Formula  System  Method  Remark  Result
amorphous Si3N4, surface groups: 4.3 NH2/nm² + 4.3 NH/nm²  H2 adsorbed on a full inhibitor layer of acetylacetone (enol) (bound by Hacac + NH2* → C5H7O2* + NH3; 3.4 per nm²), simulation cell cross-section 1.16 nm²  transition-state theory on r2SCAN+rVV10  this method missed its lab check on layers' densities and losses; one patch of a glass that a learned potential made; the slab has a lower form  base-10 logarithm of the Arrhenius A factor for non-dissociative desorption in s⁻¹ at 250 °C 12.8; log10 k_des (k_des in s⁻¹) for desorption of the intact molecule at 250 °C 13.0; log10 k_des (k_des in s⁻¹) for desorption of the intact molecule at 350 °C 13.0; log10 k_des (k_des in s⁻¹) for desorption of the intact molecule at 450 °C 12.9
bare Mo(110) surface  H2 adsorbed on a full inhibitor layer of methanethiol (bound by MeSH → CH3S* + ½ H2; 7.8 per nm²), simulation cell cross-section 1.54 nm²  transition-state theory on r2SCAN+rVV10  this method missed its lab check on layers' densities and losses  base-10 logarithm of the Arrhenius A factor for non-dissociative desorption in s⁻¹ at 250 °C 11.5; log10 k_des (k_des in s⁻¹) for desorption of the intact molecule at 150 °C 12.1; log10 k_des (k_des in s⁻¹) for desorption of the intact molecule at 250 °C 12.0; log10 k_des (k_des in s⁻¹) for desorption of the intact molecule at 350 °C 11.9; log10 k_des (k_des in s⁻¹) for desorption of the intact molecule at 450 °C 11.8
a-Ta2O5 with a surface OH coverage of 4.7 per nm²  MoCl5 adsorbed on a full inhibitor layer of butanethiol (bound by BuSH + OH* → C4H9S* + H2O; 3.1 per nm²), less one molecule per cell,, simulation cell cross-section 1.27 nm²  transition-state theory on r2SCAN+rVV10  not checked against measurements; one patch of a glass that a learned potential made; the slab has a lower form; with estimated vibrations  base-10 logarithm of the Arrhenius A factor for non-dissociative desorption in s⁻¹ at 400 °C 16.9
bare Ir(111) surface  H2 adsorbed, simulation cell cross-section 1.02 nm²  transition-state theory on r2SCAN+rVV10  -  base-10 logarithm of the Arrhenius A factor for non-dissociative desorption in s⁻¹ at 250 °C 11.0; log10 k_des (k_des in s⁻¹) for desorption of the intact molecule at 150 °C 11.4; log10 k_des (k_des in s⁻¹) for desorption of the intact molecule at 250 °C 11.3; log10 k_des (k_des in s⁻¹) for desorption of the intact molecule at 350 °C 11.3; log10 k_des (k_des in s⁻¹) for desorption of the intact molecule at 450 °C 11.2
O-WF5*-bearing amorphous SiO2 surface with 4.1 OH per nm², made by O-H* + WF6 → O-WF5* + HF  H2 adsorbed, simulation cell cross-section 1.45 nm²  transition-state theory on r2SCAN+rVV10  not checked against measurements; one patch of a glass that a learned potential made; the reference surface relaxed to a lower form; the slab has a lower form  base-10 logarithm of the Arrhenius A factor for non-dissociative desorption in s⁻¹ at 250 °C 12.5; log10 k_des (k_des in s⁻¹) for desorption of the intact molecule at 250 °C 12.9; log10 k_des (k_des in s⁻¹) for desorption of the intact molecule at 350 °C 12.8; log10 k_des (k_des in s⁻¹) for desorption of the intact molecule at 450 °C 12.8
a-HfO2 with a surface OH coverage of 6.7 per nm²  H2 adsorbed on a full inhibitor layer of trimethoxy(propyl)silane (bound by Si(nPr)(OMe)3 + H* → SiC5H13O2* + CH4O; 2.5 per nm²), simulation cell cross-section 1.19 nm²  transition-state theory on r2SCAN+rVV10  this method missed its lab check on layers' densities and losses; one patch of a glass that a learned potential made; the reference surface relaxed to a lower form  base-10 logarithm of the Arrhenius A factor for non-dissociative desorption in s⁻¹ at 250 °C 11.6; log10 k_des (k_des in s⁻¹) for desorption of the intact molecule at 150 °C 12.1; log10 k_des (k_des in s⁻¹) for desorption of the intact molecule at 250 °C 12.0; log10 k_des (k_des in s⁻¹) for desorption of the intact molecule at 350 °C 11.9; log10 k_des (k_des in s⁻¹) for desorption of the intact molecule at 450 °C 11.8
amorphous TiO2 with 4.1 OH per nm²  tetrakis(dimethylamido)titanium adsorbed on a full inhibitor layer of acetic acid (bound by AcOH + OH* → C2H3O2* + H2O; 4.1 per nm²), 1.46 nm² cell  transition-state theory on r2SCAN+rVV10  not checked against measurements; one patch of a glass that a learned potential made; with estimated vibrations  base-10 logarithm of the Arrhenius A factor for non-dissociative desorption in s⁻¹ at 250 °C 18.8
AlN(0001) terminated by 75% Al-NH2 and 25% Al-NH3, following the surface step N-H(s) + MoCl5 → N-MoCl4(s) + HCl  H2 adsorbed, simulation cell cross-section 1.00 nm²  transition-state theory on r2SCAN+rVV10  not checked against measurements; the polar slab has an unscreened field; the precursor's own reaction is doubtful  base-10 logarithm of the Arrhenius A factor for non-dissociative desorption in s⁻¹ at 250 °C 12.1; log10 k_des (k_des in s⁻¹) for desorption of the intact molecule at 250 °C 12.9; log10 k_des (k_des in s⁻¹) for desorption of the intact molecule at 350 °C 12.7; log10 k_des (k_des in s⁻¹) for desorption of the intact molecule at 450 °C 12.6
bare Ru(0001) surface  H2 adsorbed on a full inhibitor layer of ethanethiol (bound by EtSH → C2H5S* + ½ H2; 6.3 per nm²), simulation cell cross-section 1.57 nm²  transition-state theory on r2SCAN+rVV10  this method missed its lab check on layers' densities and losses  base-10 logarithm of the Arrhenius A factor for non-dissociative desorption in s⁻¹ at 250 °C 11.3; log10 k_des (k_des in s⁻¹) for desorption of the intact molecule at 150 °C 11.9; log10 k_des (k_des in s⁻¹) for desorption of the intact molecule at 250 °C 11.8; log10 k_des (k_des in s⁻¹) for desorption of the intact molecule at 350 °C 11.7; log10 k_des (k_des in s⁻¹) for desorption of the intact molecule at 450 °C 11.6